Calculated properties

two-dimensional SnTe monolayer with the SnS-type lattice, at +4% strain along the zigzag axis with the other axis held, uniform polarization reversal at fixed lattice / r²SCAN (remark: not checked against measurements) / switching barrier E$_b$: 11.74 meV per 4-atom cell
two-dimensional GeS monolayer with the SnS-type lattice, at +2% strain along the zigzag axis with the other axis held, uniform polarization reversal at fixed lattice / r2SCAN+rVV10 (remark: not checked against measurements) / switching barrier E$_b$: 568.77 meV per 4-atom cell
monolayer SnS in the SnS-type structure, at +4% biaxial strain, uniform polarization reversal at fixed lattice / r²SCAN (remark: not checked against measurements) / switching barrier E$_b$: 235.14 meV per 4-atom cell
two-dimensional SnSe monolayer with the SnS-type lattice, at +2% biaxial strain, uniform polarization reversal at fixed lattice / r²SCAN (remark: not checked against measurements) / switching barrier E$_b$: 148.74 meV per 4-atom cell
an SnS-type monolayer of GeSe, at -2% biaxial strain, uniform polarization reversal at fixed lattice / HSE06 on r2SCAN+rVV10 geometries (remark: not checked against measurements; not at this method's own saddle) / switching barrier E$_b$: 316.22 meV per 4-atom cell